First-principles data

With r2SCAN ΔSCF on r2SCAN+rVV10 geometries, we obtain for a surface Mg atom (bonded to 5 O, and to Cl of the adsorbate; level with the adsorbate-free surface's top heavy atom) beside intact adsorbed SiMe3Cl on bare MgO(100) surface (coverage 0.71 per nm²) (remark: its lab check passed, but had no case like this; at best metastable, as a reacted form is lower) a XPS chemical shift of Mg 2p3/2 from the substrate component of 0.61 eV, an initial-state term of ΔE_B(Mg 2p3/2) relative to the substrate line of 0.45 eV and a Mg 2p3/2 final-state shift vs. the substrate line of 0.16 eV.